DFT results

Q: What does MS1 give for BiNbO4 (010) (C2/c) (11.2 Å film)?
A: The electron affinity is 4.5 eV.

Q: What does DFT-PBEsol give for Zn substituting for Ga (next to 1 In, 2 S and 1 Se) in a sheet of In3Ga3SSe5 (1 in 9)?
A: The electron affinity is 5.5 eV.

Q: What does rev-vdW-DF2 give for an atomically thin sheet of ordered SnS1.5Se0.5 (Cm) (1 layer) (remark: doubtful)?
A: The electron affinity is 5.6 eV.

Q: What does r2SCAN+D4 give for Bi2O3 (010) (Pbcn) (10.4 Å film)?
A: The electron affinity is 2.2 eV.

Task: estimate the r2SCAN+rVV10 result for Cd2Zn3STe4 (11-20) (R3m) (4.3 Å film).
Answer: electron affinity 3.1 eV

Task: estimate the DFT-r2SCAN result for NaAcPb2S4 (100) (I4/mmm) (5.9 Å film).
Answer: electron affinity 2.2 eV

Q: What does DFT-HSE06 give for an atomically thin sheet of GeO (Imm2) (1 layer)?
A: The electron affinity is 2.6 eV.

Q: What does DFT-PBEsol give for SnGeSeTe (010) (Cc) (8.4 Å film)?
A: The electron affinity is 4.2 eV.

Task: estimate the rev-vdW-DF2 result for a sheet of Lu2CAt2 (P-3m1) (2 layers).
Answer: electron affinity 4.2 eV

Task: estimate the DFT-r2SCAN result for Rb2Cd2OSe2 (010) (C2/m) (10.6 Å film).
Answer: electron affinity 2.8 eV

Task: estimate the DFT (LDA) result for an atomically thin sheet of TaOI2 (C2/m) (2 layers).
Answer: electron affinity 4.4 eV

Task: estimate the DFT-r2SCAN result for CsNiBr3 (11-20) (P63/mmc) (7.4 Å film).
Answer: electron affinity 4.0 eV

Q: What does DFT-r2SCAN give for ordered CdS0.2Te0.8 (100) (Imm2) (6.7 Å film)?
A: The electron affinity is 3.7 eV.

Task: estimate the DFT-PBEsol result for BeCd3S2Te2 (11-20) (R3m) (6.3 Å film).
Answer: electron affinity 3.9 eV

Q: What does vdW-DF2 give for Ti on the Hf site in a sheet of HfS2 (25% Ti)?
A: The electron affinity is 5.8 eV.

Q: What does DFT-r2SCAN give for the (100) surface of In4AlP5 (I-4m2) (4.1 Å film)?
A: The electron affinity is 3.5 eV.